Sc5Se4 (scandium selenide) (space group I4/m, no. 87), Br substituting for Se (BrSe), on 1 of 12 sublattice sites; r2SCAN; density of states within about 0.4 eV of the Fermi energy 0.814 states/eV per atom
Ge2Si3C3 (space group Pm, no. 6); rev-vdW-DF2; density of states within about 0.4 eV of the Fermi energy 0.171 states/eV per atom